Compound & System & Theory & Remark & Result \\
\hline
an isolated pair of neutral F and Re atoms & lowest electronic state found, relative to the separate atoms & scalar-relativistic Hartree-Fock & not checked against measurements & interaction energy (0.2 Å apart) 10500.9 eV; interaction energy (0.25 Å apart) 6455.5 eV; interaction energy (0.3 Å apart) 4167.7 eV; interaction energy (0.35 Å apart) 2767.8 eV; interaction energy (0.4 Å apart) 1908.1 eV; interaction energy (0.45 Å apart) 1358.2 eV \\
neutral Hf atom interacting with a neutral Bi atom in vacuum & lowest electronic state found, relative to the separate atoms & scalar-relativistic LDA & not checked against measurements; lacks spin-orbit coupling, which matters here & interaction energy (1.2 Å apart) 144.0 eV; interaction energy (1.3 Å apart) 95.00 eV; interaction energy (1.4 Å apart) 62.94 eV; interaction energy (1.5 Å apart) 41.29 eV; interaction energy (1.6 Å apart) 26.80 eV; interaction energy (1.8 Å apart) 9.898 eV \\
neutral H atom interacting with a neutral Br atom in vacuum & lowest electronic state found, relative to the separate atoms & scalar-relativistic CCSD(T) & not checked against measurements & interaction energy (0.25 Å apart) 447.4 eV; interaction energy (0.3 Å apart) 294.9 eV; interaction energy (0.35 Å apart) 205.4 eV; interaction energy (0.4 Å apart) 149.0 eV; interaction energy (0.45 Å apart) 110.9 eV; interaction energy (0.5 Å apart) 83.62 eV \\
neutral F atom interacting with a neutral Pb atom in vacuum & lowest electronic state found, relative to the separate atoms & scalar-relativistic PBE0 & not checked against measurements & interaction energy (0.25 Å apart) 7156.4 eV; interaction energy (0.3 Å apart) 4611.8 eV; interaction energy (0.35 Å apart) 3114.1 eV; interaction energy (0.4 Å apart) 2186.7 eV; interaction energy (0.45 Å apart) 1576.2 eV; interaction energy (0.5 Å apart) 1154.7 eV \\
neutral Ca atom interacting with a neutral Lu atom in vacuum & lowest electronic state found, relative to the separate atoms & scalar-relativistic Hartree-Fock & not checked against measurements & interaction energy (0.7 Å apart) 593.9 eV; interaction energy (0.8 Å apart) 361.3 eV; interaction energy (0.9 Å apart) 227.0 eV; interaction energy (1 Å apart) 148.0 eV; interaction energy (1.1 Å apart) 99.05 eV; interaction energy (1.2 Å apart) 68.30 eV \\
neutral He atom interacting with a neutral Se atom in vacuum & lowest electronic state found, relative to the separate atoms & scalar-relativistic CCSD(T) & not checked against measurements & interaction energy (0.07 Å apart) 8232.4 eV; interaction energy (0.1 Å apart) 4822.8 eV; interaction energy (0.125 Å apart) 3360.3 eV; interaction energy (0.15 Å apart) 2442.7 eV; interaction energy (0.2 Å apart) 1394.4 eV; interaction energy (0.25 Å apart) 860.8 eV \\
neutral Fe atom interacting with a neutral Sb atom in vacuum & lowest electronic state found, relative to the separate atoms & scalar-relativistic LDA & not checked against measurements & interaction energy (2.2 Å apart) -2.907 eV \\
neutral F atom interacting with a neutral Mn atom in vacuum & lowest electronic state found, relative to the separate atoms & scalar-relativistic CCSD(T) & not checked against measurements & interaction energy (0.9 Å apart) 49.11 eV; interaction energy (1 Å apart) 30.06 eV; interaction energy (1.1 Å apart) 17.46 eV; interaction energy (1.2 Å apart) 8.422 eV; interaction energy (1.3 Å apart) 2.892 eV; interaction energy (1.4 Å apart) -0.391 eV \\
an isolated pair of neutral B and Br atoms & lowest electronic state found, relative to the separate atoms & scalar-relativistic PBE0 & not checked against measurements & interaction energy (0.4 Å apart) 756.0 eV; interaction energy (0.45 Å apart) 545.7 eV; interaction energy (0.5 Å apart) 401.7 eV; interaction energy (0.6 Å apart) 231.8 eV; interaction energy (0.7 Å apart) 143.5 eV; interaction energy (0.8 Å apart) 91.54 eV \\
neutral Ne atom interacting with a neutral Hf atom in vacuum & lowest electronic state found, relative to the separate atoms & scalar-relativistic PBE0 & not checked against measurements; lacks spin-orbit coupling, which matters here & interaction energy (1.4 Å apart) 13.28 eV; interaction energy (1.5 Å apart) 8.656 eV; interaction energy (1.6 Å apart) 5.745 eV; interaction energy (1.8 Å apart) 2.620 eV; interaction energy (2 Å apart) 1.306 eV; interaction energy (2.2 Å apart) 0.741 eV \\
an isolated pair of neutral Br and La atoms & lowest electronic state found, relative to the separate atoms & scalar-relativistic Hartree-Fock & not checked against measurements & interaction energy (0.3 Å apart) 11410.9 eV; interaction energy (0.35 Å apart) 7756.7 eV; interaction energy (0.4 Å apart) 5310.1 eV; interaction energy (0.45 Å apart) 3765.4 eV; interaction energy (0.5 Å apart) 2768.7 eV; interaction energy (0.6 Å apart) 1604.5 eV \\
neutral N atom interacting with a neutral Si atom in vacuum & lowest electronic state found, relative to the separate atoms & scalar-relativistic LDA & not checked against measurements & interaction energy (0.1 Å apart) 7475.9 eV; interaction energy (0.125 Å apart) 5249.8 eV; interaction energy (0.2 Å apart) 2351.1 eV; interaction energy (0.25 Å apart) 1533.7 eV; interaction energy (0.3 Å apart) 1033.4 eV; interaction energy (0.35 Å apart) 712.2 eV \\
isolated neutral He–He atom pair & lowest electronic state found, relative to the separate atoms & scalar-relativistic LDA & the same calculation in r2SCAN missed its lab check on noble gases' repulsion below 80 eV & interaction energy (0.25 Å apart) 88.17 eV; interaction energy (0.3 Å apart) 64.95 eV; interaction energy (0.35 Å apart) 50.25 eV; interaction energy (0.4 Å apart) 39.73 eV; interaction energy (0.45 Å apart) 32.06 eV; interaction energy (0.5 Å apart) 26.21 eV \\
an isolated pair of neutral P and Ge atoms & lowest electronic state found, relative to the separate atoms & scalar-relativistic LDA & not checked against measurements & interaction energy (0.5 Å apart) 945.0 eV; interaction energy (0.6 Å apart) 531.5 eV; interaction energy (0.7 Å apart) 299.7 eV; interaction energy (0.8 Å apart) 177.4 eV; interaction energy (0.9 Å apart) 110.3 eV; interaction energy (1 Å apart) 70.66 eV \\
neutral Ge atom interacting with a neutral Mo atom in vacuum & lowest electronic state found, relative to the separate atoms & scalar-relativistic Hartree-Fock & not checked against measurements & interaction energy (0.3 Å apart) 8517.5 eV; interaction energy (0.35 Å apart) 5735.0 eV; interaction energy (0.4 Å apart) 3966.9 eV; interaction energy (0.45 Å apart) 2853.2 eV; interaction energy (0.5 Å apart) 2109.5 eV; interaction energy (0.6 Å apart) 1109.9 eV \\
an isolated pair of neutral B and Sn atoms & lowest electronic state found, relative to the separate atoms & scalar-relativistic LDA & not checked against measurements & interaction energy (1.5 Å apart) 2.493 eV; interaction energy (1.6 Å apart) 0.204 eV; interaction energy (1.8 Å apart) -2.216 eV; interaction energy (2 Å apart) -3.357 eV \\
neutral F atom interacting with a neutral Se atom in vacuum & lowest electronic state found, relative to the separate atoms & scalar-relativistic r2SCAN & not checked against measurements & interaction energy (0.15 Å apart) 10196.3 eV; interaction energy (0.2 Å apart) 5878.1 eV; interaction energy (0.25 Å apart) 3775.4 eV; interaction energy (0.3 Å apart) 2489.8 eV; interaction energy (0.35 Å apart) 1688.4 eV; interaction energy (0.4 Å apart) 1180.1 eV \\
an isolated pair of neutral Ti and Sr atoms & lowest electronic state found, relative to the separate atoms & scalar-relativistic Hartree-Fock & not checked against measurements & interaction energy (1.2 Å apart) 62.60 eV; interaction energy (1.3 Å apart) 43.73 eV; interaction energy (1.4 Å apart) 31.06 eV; interaction energy (1.5 Å apart) 22.15 eV; interaction energy (1.6 Å apart) 15.98 eV; interaction energy (1.8 Å apart) 8.845 eV \\
neutral Cr atom interacting with a neutral Pt atom in vacuum & lowest electronic state found, relative to the separate atoms & scalar-relativistic ωB97M-V & not checked against measurements & interaction energy (0.3 Å apart) 10339.7 eV; interaction energy (0.35 Å apart) 6881.2 eV; interaction energy (0.4 Å apart) 4679.4 eV; interaction energy (0.45 Å apart) 3278.3 eV; interaction energy (0.5 Å apart) 2363.2 eV; interaction energy (0.6 Å apart) 1293.8 eV \\
neutral Rb atom interacting with a neutral Cd atom in vacuum & lowest electronic state found, relative to the separate atoms & scalar-relativistic PBE0 & not checked against measurements & interaction energy (0.3 Å apart) 10569.3 eV; interaction energy (0.35 Å apart) 7196.8 eV; interaction energy (0.4 Å apart) 5090.2 eV; interaction energy (0.45 Å apart) 3582.2 eV; interaction energy (0.5 Å apart) 2594.8 eV; interaction energy (0.6 Å apart) 1477.3 eV \\
neutral Be atom interacting with a neutral Ni atom in vacuum & lowest electronic state found, relative to the separate atoms & scalar-relativistic PBE0 & not checked against measurements & interaction energy (0.8 Å apart) 43.18 eV; interaction energy (0.9 Å apart) 24.77 eV; interaction energy (1 Å apart) 14.38 eV; interaction energy (1.1 Å apart) 8.293 eV; interaction energy (1.2 Å apart) 4.576 eV; interaction energy (1.3 Å apart) 2.243 eV \\
neutral Ru atom interacting with a neutral Hg atom in vacuum & lowest electronic state found, relative to the separate atoms & scalar-relativistic ωB97M-V & not checked against measurements & interaction energy (0.4 Å apart) 7947.1 eV; interaction energy (0.45 Å apart) 5531.5 eV; interaction energy (0.5 Å apart) 3955.0 eV; interaction energy (0.6 Å apart) 2175.5 eV; interaction energy (0.7 Å apart) 1259.4 eV; interaction energy (0.8 Å apart) 740.6 eV \\
an isolated pair of neutral Rb and La atoms & lowest electronic state found, relative to the separate atoms & scalar-relativistic LDA & not checked against measurements & interaction energy (1.4 Å apart) 59.96 eV; interaction energy (1.5 Å apart) 41.85 eV; interaction energy (1.6 Å apart) 29.45 eV; interaction energy (1.8 Å apart) 14.69 eV; interaction energy (2 Å apart) 7.028 eV; interaction energy (2.2 Å apart) 3.049 eV \\
an isolated pair of neutral Mn and Ge atoms & lowest electronic state found, relative to the separate atoms & scalar-relativistic Hartree-Fock & not checked against measurements & interaction energy (2 Å apart) 1.259 eV; interaction energy (2.2 Å apart) -0.139 eV \\